First-principles data

| crystal | symmetry | system | method | remark | result |
|---|---|---|---|---|---|
| Cu replacing Si at the coincidence-lattice interface between Ti(0001) and Si-terminated CoSi$_2$(111) | - | A = 0.86 nm² per solute, coincidence lattice of 7:12 surface meshes, azimuthal rotation 10.9°, Ti strained by -2.2% and -2.2% | DFT (PBEsol) | not checked against measurements; an idealized interface, with no sites tried inside the Ti; the partner has distorted; the interface was relaxed in a higher electronic state | minimum segregation energy over all sites, relative to a substitutional site in bulk CoSi$_2$ (negative if bound) -0.29 eV |
| a regular Si-O bond near the interface of amorphous SiO2 on β-Ga2O3(-201) | - | 1.7 Å into the amorphous SiO2 from interface 1, total charge 0, reaction: Si-O + H2 → Si-H + H-O | r²SCAN + harmonic transition-state theory | one path at one site in one model; the bonds that change differ from those named; an end point may not be fully relaxed; more than one step, with one saddle converged; the reactants have a lower arrangement; only H's modes are counted; no tunnelling; not checked against measurements | forward-rate isotope ratio, H over D, at T = 125 °C 1.6; forward-rate isotope ratio, H over D, at T = 400 °C 1.8 |
| ZrSi$_2$ | Cmcm, orthorhombic | vacancy-assisted W migration, substitutional on the Zr site, bound to V_Zr, lattice parameters c < a < b | r2SCAN meta-GGA | - | net atomic charge of W from Bader analysis, lowest-energy state 0.36 e; local magnetic moment on W in the most stable configuration 0 μ_B; ground-state relaxation volume -17.9 Å³; shortest W-Si distance in the lowest-energy state 2.59 Å |
| diffusion of the Si self-interstitial along the coincidence interface of tetragonal WSi2(110) with Ti-terminated TiN(111) | - | domain-matched at 4:9 surface unit cells, 0.2° twist, TiN carrying strains of 1.2% and 0.4% | r2SCAN meta-GGA | this method missed its lab check; an idealized interface | energy change on moving the defect from bulk WSi$_2$ to the boundary (negative if energetically favourable) -2.45 eV |
| Ga$_2$O$_3$ in the amorphous phase | - | O atom (bonded to 2 Ga; to 3 Ga without the defect; 2.95 Å from the defect) at an O vacancy holding two H (charge +2; as one H on metal and a hydroxyl; the missing O was bonded to 3 Ga; nearest metals Ga at 1.7 Å, Ga at 2.1 Å, Ga at 2.9 Å, Ga at 3.3 Å and Ga at 3.4 Å) | r2SCAN meta-GGA | not checked against measurements; a learned potential made the glass; without the cell's charged background, about 0.2 eV higher per unit of positive charge; with the core hole its sign may differ | initial-state O 1s core-level shift (CLS) from the mean O binding energy in the defect-free film -0.85 eV; initial-state contribution to the O 1s binding energy shift, referenced to the same atom with no defect present -0.71 eV |
| bare anatase-phase TiO$_2$ (101) substrate | - | C atom (bonded to 3 F and C; one of 2 alike) of intact adsorbed hexafluoroacetylacetone (enol), adsorption density 0.86 nm⁻² | r²SCAN on r²SCAN+rVV10 geometries | at best metastable, as a reacted form is lower | C Bader charge (ground state) 1.80 e; Bader charge on C in the core-hole state, including the charge of the hole 0.84 e; extra electrons in the adsorbate's Bader volumes with the core hole relative to the ground state (overestimate of charge transfer) 0.20; range of initial-state C 1s core-level shifts among like atoms (max − min) 0.22 eV |
| amorphous In-Ga-Zn oxide (In:Ga:Zn = 1:1:2) | - | Zn atom (neighbours O at 1.98, 1.99 and 2.00 Å; H at 1.60 Å; nearest metal Zn at 2.77 Å; 1.6 Å from the defect) at an O vacancy holding two H (charge 0; as two H on metals; the missing O was bonded to 1 Ga and 2 Zn; nearest metals Ga at 1.9 Å, Zn at 1.9 Å, Zn at 2.1 Å, Zn at 3.1 Å and Ga at 3.3 Å) | LAK ΔSCF on r²SCAN geometries | not checked against measurements; a learned potential made the glass | Zn 2p core-level binding energy shift relative to the Zn average in the defect-free film 0.03 eV |
| Ni3Al | Pm-3m | Br trapped at a vacancy of Al, Br next to 12 Ni | r²SCAN+rVV10 on rescaled r²SCAN geometries | not checked against measurements; run without spin, though r2SCAN would give the crystal moments; the small cell strains the interstitial, raising its energy | interstitial Br–vacancy binding energy without zero-point correction (positive = attractive) 5.53 eV; zero-point-corrected vacancy binding energy E$_{bind}$ of interstitial Br (ZPE from r2SCAN, positive when binding is favorable) 5.56 eV |
| vanadium-doped germanium (Fd-3m) with a substitutional dopant concentration of 6.8×10²⁰ cm⁻³ (1.56 at.%) | - | periodic dopants in charge state q = 0, undoped lattice parameters from r2SCAN, w/o SOC, CB edge taken as E$_c$(L) | LAK on r²SCAN geometries | not checked against measurements | majority-spin V d level center in the VB relative to the VBM -0.73 eV; bottom of the majority-spin V d level in the valence band (above the valence band edge) -1.16 eV; upper edge of the V d states within the valence band in the majority-spin channel, referred to the VBM -0.54 eV; filling of the majority-spin V d level in the valence band 100 %; share on V of the majority-spin V d level in the valence band 53 % |
| 4H-SiC | P63mc | Ag on Si's site, 4H polytype, charge -2, spin 1/2, on the hexagonal site of Si, about C1 symmetry | DD-PBE0 on HSE06 geometries | - | sum of Ag atomic spin populations 0.20 electrons; sum of C atomic spin populations 0.73 electrons; sum of Si atomic spin populations 0.07 electrons |
| amorphous In-Zn oxide (In:Zn = 1:2) | - | O atom (neighbours Zn at 1.94 Å (which has 4 O), In at 2.10 Å (5 O), Zn at 2.15 Å (4 O), Zn at 2.18 Å (5 O), Zn at 2.26 Å (5 O)), defect-free, quenched sample 5, 1 eV broadening, energy scale calibrated to ZnO's measured peak | r²SCAN with a full core hole | such values missed their lab check; a learned potential made the glass | X-ray absorption onset E$_{onset}$ at the O K edge (0.25 Mb criterion) 531.85 eV; centroid energy of the O K-edge absorption spectrum between 528 and 548 eV 538.59 eV; energy of the 1st of 3 peaks in the oxygen K-edge X-ray absorption spectrum 534.4 eV; O K-edge absorption peak energy (2nd of 3 peaks) 537.7 eV; energy of the 3rd of 3 absorption maxima at the oxygen K edge 540.1 eV |
| an O vacancy with added F near the interface of SiO2 on Si0.75Ge0.25(001) strained to Si | - | 0.4 Å into the amorphous SiO2 from interface 1 | r2SCAN meta-GGA | one site in one model; its depth differs with its charge; not checked against measurements | passivation energy referenced to molecular F$_2$ (negative = exothermic, E$_F$ at mid-gap of Si$_{0.75}$Ge$_{0.25}$) -3.47 eV; ΔE$_r$ of passivation by HF releasing 1/2 H$_2$ (ΔE$_r$ < 0 exothermic), E$_F$ = midgap of Si$_{0.75}$Ge$_{0.25}$ -0.66 eV |